Calculated properties

* CrO6Y3 (space group R-3, no. 148): r2SCAN+U electron effective mass m_n* (density of states) 5.5 m0, N_C (300 K) 3.2e+20 per cm³, spacing of the two lowest conduction bands in the spin channel of the CBM 0.00 eV, energy of the opposite-spin conduction band minimum above the CBM 0.55 eV, m_h* 6.6 m0, hole DOS mass m_dh 7.7 m0
* CsK3Na2Sb2 (space group P3m1, no. 156): r2SCAN+rVV10 electron effective mass m_n* (density of states) 0.17 m0, N_C (300 K) 1.8e+18 per cm³, E_CB2 − E_CB1 1.78 eV, m_h* 2.6 m0, hole DOS mass m_dh 3.9 m0, 300 K effective density of valence-band states N_V 2e+20 per cm³
* Br6CdKTl (space group P312, no. 149): r2SCAN+rVV10 electron effective mass m_n* (density of states) 0.64 m0, N_C (300 K) 1.3e+19 per cm³, E_CB2 − E_CB1 2.35 eV, m_h* 4.2 m0, hole DOS mass m_dh 13 m0, 300 K effective density of valence-band states N_V 1.2e+21 per cm³
* FrSbTl (space group C2/m, no. 12): r2SCAN+rVV10 electron effective mass m_n* (density of states) 1.0 m0, N_C (300 K) 2.5e+19 per cm³, E_CB2 − E_CB1 0.22 eV, m_h* 0.44 m0, hole DOS mass m_dh 2.0 m0, 300 K effective density of valence-band states N_V 7e+19 per cm³